First-principles data

AgAuN$_{4}$Te$_{2}$ (P-1, no. 2), -0.75% uniaxial strain along [010] by HSE06+D3 => calculated energy band gap 0.7 eV
intermetallic TiNb$_{2}$Ru (F-43m, no. 216), at 9 GPa by DFT-HSE06 => calculated energy band gap 0.0 eV
Sc2S2Te (Immm), +3% biaxial strain in the (100) plane by DFT-PBEsol => calculated energy band gap 0.4 eV
HfSiO4 (I41/amd) by DSH => calculated energy band gap 8.7 eV [observed: HfSiO4 (amorphous): band gap = 6.0 eV]
intermetallic V$_{2}$Co (I4/mcm, no. 140) by DFT-PBEsol => calculated energy band gap 0.0 eV
ordered Sn$_{0.25}$Ge$_{0.5}$Si$_{0.25}$Te$_{2}$ (P-4, no. 81) by PBEsol+D3(BJ) => calculated energy band gap 0.2 eV
molybdenum monoarsenide (P-6m2, no. 187), -1% uniaxial strain along [0001] by DFT-PBEsol => calculated energy band gap 0.0 eV
NaTl-type lithium aluminide, +2.25% biaxial strain in the (110) plane, other dimensions held by DFT-HSE06 => calculated energy band gap 0.0 eV [observed: unstrained LiAl (NaTl type, Fd-3m): band gap = 0 eV (metallic, no gap)]
In$_{7}$PAs$_{4}$Sb$_{2}$ (R3m, no. 160) by r2SCAN0+SOC (remark: doubtful: the k-mesh, or the interpolation on it, may be too coarse) => calculated energy band gap 0.4 eV
ordered In$_{0.5}$Al$_{0.5}$P$_{0.5}$As$_{0.5}$ (P3m1, no. 156), at 1 GPa by DD-r2SCANH => calculated energy band gap 2.3 eV
o-hafnium oxide (Pca2$_{1}$, no. 29) by DFT-HSE06 => calculated energy band gap 6.1 eV [observed: HfO2 (phase not stated): band gap = 5.8 eV (approximate value)]
lutetium cobalt hydride (LuCoH$_{6}$) (R-3m, no. 166), +2.25% biaxial strain in the (0001) plane, other dimensions held by DFT-HSE06 => calculated energy band gap 2.3 eV